Calculated properties

bare Si₀.₅Ge₀.₅(001)-2×1, gain peak (mostly the Si-H stretch of SiH3 bonded to Si; the higher in wavenumber of 2 such) in the infrared difference spectrum (after less before, reacting groups only, field normal to the surface, 20 cm-1 line width) of the step Si2H6(g) → Si2H5* + H* (at the two atoms of one dimer (bare Si and bare Si)), A_cell = 2.5 nm² / r2SCAN+rVV10 (remark: not checked against measurements; the product may have lower forms) / increase in IIR per cell, reported as one line of the same peak amplitude 48 km/mol
hydroxylated α-Al2O3(0001), with 15.3 bridging OH per nm², gain peak (mostly the O-H stretch of hydrogen-bonded OH bonded to two Al and Ru; the higher in wavenumber of 2 such) in the infrared difference spectrum (after less before, reacting groups only, field normal to the surface, 20 cm-1 line width) of the step O-H* + RuCp2 → O-Ru(C5H5)* + CpH, 1.4 nm² cell / r2SCAN+rVV10 (remark: not checked against measurements; the product may have lower forms) / increase in IIR per cell, reported as one line of the same peak amplitude 6.5 km/mol
bare Ru(0001), gain peak (mostly the antisymmetric C-H stretch of CH3 bonded to C) in the infrared difference spectrum (after less before, reacting groups only, field normal to the surface, 20 cm-1 line width) of the step Cu(acac)2 → Cu(acac)* + acac*, 1.0 nm² cell / r2SCAN+rVV10 (remark: not checked against measurements; the product may have lower forms) / increase in IIR per cell, reported as one line of the same peak amplitude 2.2 km/mol
amorphous SiO2 with 4.1 OH per nm², gain peak (mostly the O-H stretch of OH bonded to Si) in the infrared difference spectrum (after less before, reacting groups only, field normal to the surface, 20 cm-1 line width) of the step (O)2Hf(NEtMe)2* + H2O → (O)2Hf(NEtMe)(OH)* + HNEtMe (earlier: Hf(NEtMe)4 binds at O-H and loses NEtMe as HNEtMe, then the grafted group loses NEtMe as HNEtMe to another O-H), 1.5 nm² cell / r2SCAN+rVV10 (remark: not checked against measurements; one small patch, and a learned potential made the glass; the product may have lower forms) / increase in IIR per cell, reported as one line of the same peak amplitude 24 km/mol
uncovered (110) face of molybdenum, gain peak (mostly the C-O stretch of O bonded to C and two Mo; the 2nd highest in wavenumber of 3 such) in the infrared difference spectrum (after less before, reacting groups only, field normal to the surface, 20 cm-1 line width) of the step Ru(dmbd)(CO)3 → Ru(dmbd)(CO)2* + CO* (dmbd = 2,3-dimethylbutadiene), A_cell = 1.1 nm² / r2SCAN+rVV10 (remark: not checked against measurements; the product may have lower forms) / increase in IIR per cell, reported as one line of the same peak amplitude 4.3 km/mol
bare GaAs(110), gain peak (mostly the antisymmetric C-H stretch of CH3 bonded to N) in the infrared difference spectrum (after less before, reacting groups only, field normal to the surface, 20 cm-1 line width) of the step SiMe3(NMe2) → SiMe3* + NMe2*, 1.4 nm² cell / r2SCAN+rVV10 (remark: not checked against measurements; the product may have lower forms) / increase in IIR per cell, reported as one line of the same peak amplitude 46 km/mol
bare Si(100), with buckled dimers (p(2×2)), gain peak (mostly the symmetric C-H stretch of CH3 bonded to N) in the infrared difference spectrum (after less before, reacting groups only, field normal to the surface, 20 cm-1 line width) of the step HfCp(NMe2)3 → Hf(C5H5)(NMe2)2* + NMe2*, 1.2 nm² cell / r2SCAN+rVV10 (remark: not checked against measurements; the product may have lower forms) / increase in IIR per cell, reported as one line of the same peak amplitude 62 km/mol
β-phase Si₃N₄ (0001) surface with areal densities of 6.0 NH₂/nm² and 6.0 NH/nm², gain peak (mostly the bend of NH bonded to two Si; the lower in wavenumber of 2 such) in the infrared difference spectrum (after less before, reacting groups only, field normal to the surface, 20 cm-1 line width) of the step Ru(dmbd)(CO)3 → Ru(dmbd)(CO)2* + CO (dmbd = 2,3-dimethylbutadiene), A_cell = 1.5 nm² / r2SCAN+rVV10 (remark: not checked against measurements; the product may have lower forms) / increase in IIR per cell, reported as one line of the same peak amplitude 13 km/mol
diamond(111) with 1 ML of H (one on each surface C atom), gain peak (mostly the antisymmetric deformation of CH3 bonded to N; the lower in wavenumber of 2 such) in the infrared difference spectrum (after less before, reacting groups only, field normal to the surface, 20 cm-1 line width) of the step C-H* + Hf(NMe2)4 → C-Hf(NMe2)3* + HNMe2, A_cell = 0.9 nm² / r2SCAN+rVV10 (remark: not checked against measurements; the product may have lower forms) / increase in IIR per cell, reported as one line of the same peak amplitude 16 km/mol
bare Ir(111), gain peak (mostly the antisymmetric deformation of CH3 bonded to N; the lower in wavenumber of 2 such) in the infrared difference spectrum (after less before, reacting groups only, field normal to the surface, 20 cm-1 line width) of the step Hf(NMe2)4 → Hf(NMe2)3* + NMe2*, 1.0 nm² cell / r2SCAN+rVV10 (remark: not checked against measurements; the product may have lower forms) / increase in IIR per cell, reported as one line of the same peak amplitude 1.5 km/mol